Calculated properties

compound; symmetry; system; method; lattice constant a [Å]; lattice parameter c [Å]; mass density [g/cm^3]; mean nearest-neighbor separation [Å]; shortest Zn–neighbor distance in the first coordination shell [Å]; first-shell Zn bond distance (max.) [Å]
YbZnS2; R-3m, #166; at 6 GPa; DFT (PBE); 3.746; 17.87; 6.939; 2.586; 2.543; 2.543